Calculated properties

HSE06 predicts that O6PtSi2 (P42/mnm) has a computed electronic band gap of 3.74 eV. r2SCAN+rVV10 gives Rb2S3TeZn3 (Cc) a calculated density of 4.23 g cm⁻³, a decomposition energy ΔE_d (compound minus competing phases) of 32 meV atom⁻¹ and a cohesion energy of 3.10 eV per atom. r2SCAN predicts that AgMn2 (I4/mmm) has a total magnetic moment per atom of 0.00 μB per atom. the Bethe-Salpeter equation (on r2SCAN's bands) predicts that La2TaSbO8 (P2) has a BSE binding energy of the lowest singlet exciton of 0.793 eV, an E(first bright exciton) − E(S_1) of 456 meV, a total oscillator strength of the lowest bright exciton of 0.39 per nm³, an oscillator strength of the first bright exciton along its strongest polarization direction of 1.2 per nm³ and a singlet–triplet energy gap ΔE_ST of 156.6 meV.